Task: estimate the DD-r2SCAN result for the hydrogen interstitial paired with sodium at the zinc position (Hᵢ–Na_Zn) in zinc-blende SZn in F4̄3m (lowest-energy configuration for each charge state) (remark: the pair may not be bound; not checked against measurements).
Answer: (0/2-) level relative to the valence band maximum 3.02 eV, pressure coefficient of ε(0/-2) − E_V 2 meV/GPa and d(E_C − E_T)/dp, 0/-2 level 59 meV/GPa

Task: estimate the r2SCAN result for a scandium-site vacancy paired with tin at the scandium position (VSc–SnSc) in C-type O₃Sc₂ (at the global minimum of its migration energy profile) (remark: a rival form or path lies close; not checked against measurements).
Answer: relaxation volume (charge state -2, electron reservoir at the VBM) 7.8 Å^3 and Ω_rel for q = -2 with E_F at the conduction-band minimum 5.2 Å^3

Q: What does r2SCAN molecular dynamics give for the recoil ejection of S from the surface of HfO₂(1̄11) (monoclinic phase), bare surface modified by O → S exchange at 0.8 nm⁻² (outermost S atom with 3 S-Hf bonds to the surface, 8.819 eV recoil along the outward surface normal, 1.31 nm² cell, 0 K, single trajectory)?
A: The local magnetic moment in the atomic spheres of the S at 7.54 fs is 0.00 μ_B, the local magnetic moment in the atomic spheres of the S at 15.91 fs is 0.00 μ_B, the local magnetic moment in the atomic spheres of the S at 24.18 fs is 0.00 μ_B, the local magnetic moment in the atomic spheres of the S at 36.7 fs is 0.33 μ_B, the local magnetic moment in the atomic spheres of the S at 52.91 fs is 0.78 μ_B and the local magnetic moment in the atomic spheres of the S at 70.91 fs is 0.86 μ_B.

Task: estimate the r2SCAN with semicore states result for an O atom (bonded to 2 In and 1 Ga at 1.83 to 2.17 Å) in amorphous InGaZnO_x (In/Ga/Zn molar ratio 2/3/1) (pristine structure from quench run 7) (remark: such values missed their lab check; a learned potential made the glass).
Answer: ¹⁷O quadrupole coupling constant (C_Q) 5.38 MHz

Q: What does RPBE on rescaled r2SCAN geometries give for Br trapped at a vacancy of Ti in Al₃Ti in I4/mmm (3 Ti and 9 Al neighbouring Br, after migration of one Al from its own sublattice to that of Ti) (remark: not checked against measurements)?
A: The vacancy trapping energy of interstitial bromine neglecting zero-point energy (positive when trapping is favorable) is 3.32 eV and the zero-point-corrected vacancy binding energy E_bind of interstitial Br (ZPE from r2SCAN, positive when binding is favorable) is 3.32 eV.

Q: What does LC-ωPBE-D3(BJ)/SMD//B3LYP-D4 give for the aqueous cleavage of the Ge-Ge bond of Ge(GeH3)(OH)2-GeH3 (a cluster model of germanium) by F⁻ (no further explicit waters, etchant at 1 mol/L, associative path) (remark: this method missed its lab check; the change with temperature is unreliable; with so few waters the barrier may be far off; ωB97M-V's barriers for Ge and SiGe are far above those from measured etch rates)?
A: The log10 of the pseudo-first-order Eyring rate constant per bond in s⁻¹ at 80 °C and 1 mol/L etchant is 1.1.

Q: What does HSE06 at r2SCAN's lattice give for carbon at the oxygen position (CO) in HfO₄Zr in Pc (polar orthorhombic phase, Hf and Zr in alternate (001) planes, charge +3, at a 4-fold site of O, C1 symmetry, local vibrational mode: the 2nd highest of 2, an asymmetric O-C-O stretch) (remark: its lab check passed, but had no case like this)?
A: The harmonic vibrational wavenumber is 1053 1/cm.

Q: What does PBEsol give for the band of the Si-H stretch of SiH bonded to Ge and two Si (one mode per cell) beside the reacting site before the step Si2H6(g) → Si2H5* + H* (at two bonded surface atoms (bare Si and bare Ge)) on otherwise H-terminated Si(110) (computational cell 1.3 nm² in area) (remark: not checked against measurements)?
A: The integrated IR absorption intensity per cell, polarised along the surface normal is 8.5 km/mol.

Q: What does r2SCAN-D4/SMD//B3LYP-D4 with no outer waters give for the SO₄²⁻ binding step [Ag(SO₄)(H₂O)₃]⁻ + SO₄²⁻ ⇌ [Ag(SO₄)₂]³⁻ + 3 H₂O in water (ligand, in any protonation state: sulfate) (remark: the same calculation in ωB97M-V/SMD missed its lab check; the method's mean absolute error on like measurements is 10.1 log units; a structure keeps a stray imaginary mode)?
A: The common logarithm of the equilibrium binding constant at 25 °C is 3.2.

Q: What does r2SCAN give for a Ga atom (bonded to 5 O; 3.82 Å from the defect) at an O vacancy holding one H (charge -1; as H on metal; the missing O was bonded to 1 In, 1 Ga and 1 Zn; nearest metals Ga at 1.5 Å, In at 1.8 Å, Zn at 2.3 Å, In at 3.4 Å and Ga at 3.6 Å) in amorphous InGaZnO_x (In/Ga/Zn molar ratio 1/4/1) (remark: such values missed their lab check; a learned potential made the glass; metals trap two of the electrons, and in HSE06 such forms are almost never as stable as charge +1)?
A: The nuclear quadrupole coupling constant C_Q of ⁷¹Ga is -14.0 MHz and the EFG asymmetry parameter η is 0.43.

Q: What does transition-state theory on HSE06-D3(BJ)//r2SCAN+rVV10 give for the reaction O-H* + Ga(iPr)3 → O-Ga(iPr)2* + C3H8 (first ligand exchange) on (010)-oriented β-Ga₂O₃ with a hydroxylated surface, 5.8 terminal and 5.8 bridge-bonded OH per nm² (slab model with a 1.37 nm² lateral cell) (remark: r2SCAN+rVV10 missed its lab check on barriers)?
A: The base-10 logarithm of the rate constant (s⁻¹) at 100 °C, with the adsorbed state as the initial state is 1.7, the base-10 logarithm of the rate constant (s⁻¹) at 200 °C, with the adsorbed state as the initial state is 4.1, the base-10 logarithm of the rate constant (s⁻¹) at 300 °C, with the adsorbed state as the initial state is 5.7 and the base-10 logarithm of the rate constant (s⁻¹) at 400 °C, with the adsorbed state as the initial state is 6.8.

Q: What does PBEsol give for Cu at the coincidence interface of Ir(111) with O-terminated α-quartz SiO2(0001) (one solute atom per 0.83 nm², matched at 13:4 surface cells, rotated by 13.9°, SiO2 strained by -0.4% and -0.4%) (remark: the same calculation in r2SCAN missed its lab check; an idealized interface, with no sites tried inside the SiO2; the partner has distorted; may depend strongly on the coverage; the fracture surfaces are metastable; the bare oxygen-rich face may have a lower form)?
A: The Rice-Wang change in work of separation per solute atom, solute on the Ir fracture surface (negative if embrittling) is 0.42 eV.

Task: estimate the r2SCAN+rVV10//rev-vdW-DF2 result for CH3 adsorbed on Rh(211) precovered with 1.7 hfac per nm² (1.78 nm² cell, hfac: hexafluoroacetylacetonate) (remark: the same calculation in rev-vdW-DF2 missed its lab check on clean surfaces; the layer has a lower arrangement that the search missed; the search may have missed a lower arrangement of the layer; the slab's lower magnetic state isn't used).
Answer: ΔE_ads (negative for stable adsorption) -2.44 eV

Q: What does r2SCAN+rVV10 give for one CO molecule in GeSe₂ (amorphous) (in the limiting constriction of one cell, whose centre lies 2.44 Å from the nearest atom of the undistorted network, shortest contact 2.56 Å for C···Se) (remark: a learned potential made the glass; a lower path may be missing)?
A: The hop length d over the migration barrier is 3.9 Å, the maximum host-atom displacement between the endpoints of the migration step is 1.1 Å, the activation energy for that single hop out of the shallower well (coarser computational settings) is 0.06 eV and the saddle-point energy of that single hop relative to its lower-energy endpoint (lower-precision settings) is 0.66 eV.

Q: What does CCSD(T)//ωB97X-D3(BJ) give for the gas-phase proton-transfer reaction SiHCl₃ + CH₃CH₂OH → SiHCl₂OCH₂CH₃ + HCl?
A: The Δ_rH(298 K) is -31.2 kJ mol⁻¹.

Q: What does optB88-vdW//rev-vdW-DF2 give for CH₂CHC(a) → CHCHC(a) + H(a) on the Si-terminated (110) face of Mo₅Si₃ (remark: not checked against measurements)?
A: The surface reaction energy ΔE, each adsorbate in its own cell is 0.23 eV.

Q: What does HSE06 on r2SCAN geometries give for a Zn atom (bonded to 4 O; 3.39 Å from the defect) at an O vacancy holding one H (charge +1; as H on metal; the missing O was bonded to 1 In and 2 Zn; nearest metals Zn at 1.8 Å, In at 2.1 Å, Zn at 2.4 Å, Zn at 3.4 Å and Zn at 3.5 Å) in amorphous indium-zinc oxide (1:1 In:Zn) (remark: such values missed their lab check; a learned potential made the glass; the structure isn't a minimum in HSE06)?
A: The ⁶⁷Zn NQCC (C_Q) is -30.4 MHz.

Task: estimate the rev-vdW-DF2//r2SCAN+rVV10 result for the reaction H(g) + SiH2Cl* → SiH2* + HCl(g) (abstraction by a radical) at a surface C atom on diamond(001)-2×1 with the rest of the surface covered by H (neighbouring C capped by H, 1.01 nm² simulation cell) (remark: r2SCAN+rVV10 missed its lab check on barriers).
Answer: activation barrier relative to the adsorbed state 0.42 eV, apparent activation energy (TS relative to the separated reactants) 0.32 eV, reverse barrier from the adsorbed products 0.34 eV and overall barrier height, largest energy difference between any state and a later, higher one, counting desorption 0.42 eV

Q: What does PBE0-D3(BJ)//ωB97X-D3(BJ) give for the gas-phase insertion SiH2I2 + SiF2 → SiHF2SiHI2?
A: The Δ_rH(298 K) is -141.3 kJ mol⁻¹.

Q: What does LAK with a full core hole on r2SCAN geometries give for an O atom (neighbours Ga at 1.91 Å (which has 4 O), Ga at 2.00 Å (5 O), In at 2.18 Å (5 O), In at 2.33 Å (6 O)) in amorphous indium-gallium oxide (1:5 In:Ga) (defect-free, melt-quenched sample 5, broadened by 1 eV, energy scale aligned to the experimental peak of ZnO) (remark: such values missed their lab check; a learned potential made the glass)?
A: The leading-edge position of the O K-edge XAS at σ_abs = 0.25 Mb is 532.72 eV, the centroid energy of the O K-edge absorption spectrum between 528 and 548 eV is 538.37 eV, the O K-edge XANES peak energy (peak 1 of 4) is 534.3 eV, the O K-edge absorption peak energy (2nd of 4 peaks) is 536.2 eV, the position of the 3rd of 4 oxygen K-edge X-ray absorption peaks is 538.0 eV and the X-ray absorption peak energy E_p (O K edge, 4th of 4 peaks) is 542.3 eV.

Task: estimate the LDA result for HfSSe on ZrS₂ with the Se plane at the interface (Se-Hf-S upward), midway between AbC AbC and AbC BcA stacking (anion positions in capital letters, lowest plane first, strained to remove the lattice mismatch) (remark: not checked against measurements).
Answer: relative stacking energy (AbC AbC taken as zero) 36.30 meV per unit cell, vertical separation between the closest atomic planes of neighboring layers 2.992 Å and potential step (top vacuum minus bottom vacuum) 115.6 mV

Q: What does ωB97M-V/C-PCM//B3LYP-D4 give for Ge–H bond cleavage in GeH₃-H by NH₂O⁻ in aqueous solution (extra explicit H2O: 3, etchant: 1 mol/L, pathway: direct, no adduct) (remark: this method missed its lab check; no saddle was found, so a constrained structure stands in for it)?
A: The free energy of TS1 (forming Ge-O, breaking Ge-H) relative to isolated reactants at 25 °C is 110.0 kJ mol⁻¹.

Q: What does r2SCAN with a full core hole give for an O atom (neighbours Zn at 1.92 Å (which has 4 O), Ga at 1.99 Å (5 O), Ga at 2.09 Å (6 O), In at 2.18 Å (6 O)) in amorphous InGaZnO_x (In/Ga/Zn molar ratio 1/2/1) (defect-free, melt-quenched sample 8, broadened by 1 eV, energy scale aligned to the experimental peak of ZnO) (remark: such values missed their lab check; a learned potential made the glass)?
A: The leading-edge position of the O K-edge XAS at σ_abs = 0.25 Mb is 532.32 eV, the centroid energy of the O K-edge absorption spectrum between 528 and 548 eV is 538.84 eV, the O K-edge XANES peak energy (peak 1 of 2) is 533.8 eV and the O K-edge absorption peak energy (2nd of 2 peaks) is 539.4 eV.

Task: estimate the r2SCAN result for an O atom (neighbours Ga at 1.81 Å (which has 4 O), Zn at 1.88 Å (4 O), In at 2.15 Å (5 O); 3.6 Å from the defect) at an O vacancy (charge 0; the missing O was bonded to 2 In and 1 Ga; nearest metals In at 1.7 Å, Ga at 1.8 Å, In at 2.6 Å, Zn at 3.7 Å and Ga at 3.8 Å) in amorphous In-Ga-Zn oxide (In:Ga:Zn = 10:1:1) (remark: such values missed their lab check; a learned potential made the glass).
Answer: ¹⁷O quadrupole coupling constant (C_Q) 4.81 MHz and EFG asymmetry parameter η 0.37

Q: What does HSE06 give for Cl_i in an m-HfO₂(001) stack with Ti₃AlC(001) electrodes on both sides (interface 1, 1.9 Å from the electrode's surface plane, 7.5×10¹³ /cm²) (remark: one site in one model; includes a false magnetism of the electrode)?
A: The Bader charge transfer from defect to electrode, in electrons gained by the electrode is -0.62 and the Bader charge on Cl is -0.92 e.

Task: estimate the r2SCAN+rVV10 result for a shorted capacitor of polar (Pca21) HfO2 (001) between Ti(0001) electrodes (8 cation planes thick, hcp Ti strained to fit the film, abrupt single-domain model, polarization counted from cubic fluorite) (remark: this method missed its lab check; includes any change in the interface's bonding).
Answer: change in electron barrier height on polarisation reversal (pointing away from the electrode minus towards it) 0.31 eV and effective screening length λ_eff 0.027 Å

Q: What does optB88-vdW//rev-vdW-DF2 give for the reaction Si2Cl6* → 2 SiCl3* on Ni-terminated δ-Ni2Si(100) (axes b < a < c) precovered with 13.4 Si per nm² (slab area 1.05 × 10⁻¹⁴ cm² per cell) (remark: the same calculation in rev-vdW-DF2 missed its lab check on clean surfaces' barriers; a lower path, on which other bonds change too, may exist; only an estimate, as no saddle converged)?
A: The forward barrier E_a,fwd, referenced to the adsorbed reactant is 0.76 eV and the transition-state energy relative to the gas-phase reactant is -0.01 eV.

Task: estimate the LAK on r2SCAN geometries result for an H atom (neighbours Zn at 1.63 Å (which has 3 O), Zn at 1.67 Å (3 O); nearest O at 2.57 and 2.85 Å) at interstitial H (charge -1; as H on metal; nearest metals Zn at 1.6 Å, Zn at 1.7 Å, Zn at 2.9 Å, Zn at 3.2 Å and Zn at 3.2 Å) in amorphous indium-zinc oxide (1:5 In:Zn) (remark: such values missed their lab check, which had only other elements; a learned potential made the glass; usually not the lowest form at this charge; includes a lasting rearrangement of the glass; the sign means little, as η is near 1).
Answer: ²H quadrupole coupling constant C_Q 0.052 MHz and EFG asymmetry parameter η 0.93

Task: estimate the LAK with a full core hole on r2SCAN geometries result for an O atom (neighbours Ga at 1.93 Å (which has 6 O), Ga at 1.94 Å (5 O), In at 2.04 Å (5 O)) in amorphous indium-gallium oxide (3:1 In:Ga) (defect-free, melt-quenched sample 5, broadened by 1 eV, energy scale aligned to the experimental peak of ZnO) (remark: not checked against measurements; a learned potential made the glass).
Answer: σ_peak (O K-edge absorption, 1st of 2 peaks) 1.22 Mb and σ_abs at O K-edge peak 2 of 2 0.70 Mb

Task: estimate the r2SCAN ΔSCF on r2SCAN+rVV10 geometries result for a Ta atom (in Cl3Ta; bonded to 3 Cl, and to 3 O of the surface) of the adsorbed product of the step O-H* + O-TaCl4* → (O)2TaCl3* + HCl (earlier: TaCl5 binds at O-H and loses Cl as HCl) on a-Ta₂O₅ (4.7 OH/nm²) (adsorption density 0.79 nm⁻²) (remark: not checked against measurements; one small patch, and a learned potential made the glass; the surface is metastable, as it has a lower form; the product may have lower forms; less sure for a transition metal in a compound).
Answer: ΔE_B(Ta 4f7/2) relative to Ta bound to 5 Cl in TaCl₅(g) -3.20 eV, ΔBE_initial(Ta 4f7/2) vs. Ta bonded to 5 Cl in TaCl₅(g) -2.09 eV and final-state relaxation contribution to the Ta 4f7/2 chemical shift from tantalum bonded to 5 chlorine atoms in the free TaCl₅ molecule -1.11 eV

Q: What does LAK on r2SCAN geometries give for Si (Fd-3m) with Mn on 0.781% of the Si sites (3.9×10²⁰ cm⁻³) (periodic array of neutral dopants, at the undoped r2SCAN lattice, no spin-orbit coupling) (remark: not checked against measurements; the valence band edge is ill-defined)?
A: The calculated mean energy of the lowest majority-channel Mn d in-gap level relative to the valence band top is 0.42 eV, the calculated bottom of the lowest majority-spin Mn d level in the gap (above the valence band edge) is 0.28 eV, the calculated top of the lowest majority-spin manganese d state in the gap, referenced to the valence band top is 0.76 eV, the fractional occupation of the lowest majority-channel Mn d level in the gap is 53 % and the share on Mn of the lowest majority-spin Mn d level in the gap is 32 %.

Q: What does r2SCAN give for a Zn atom (bonded to 4 O; 3.27 Å from the defect) at an O vacancy holding one H (charge -1; as H on metal; the missing O was bonded to 2 In and 2 Zn; nearest metals Zn at 1.8 Å, Zn at 1.9 Å, In at 2.4 Å, In at 3.1 Å and Zn at 3.5 Å) in amorphous InGaZnO_x (In/Ga/Zn molar ratio 2/1/3) (remark: such values missed their lab check; a learned potential made the glass; the structure isn't a minimum in HSE06; it may ionize in a larger cell; metals trap two of the electrons, and in HSE06 such forms are almost never as stable as charge +1)?
A: The ⁶⁷Zn NQCC (C_Q) is 21.9 MHz and the EFG asymmetry parameter η is 0.15.